Calculated properties

According to r2SCAN+rVV10, tetragonal SiSeS (space group I4122, no. 98) has a formation energy from the elements of -0.60 eV atom⁻¹.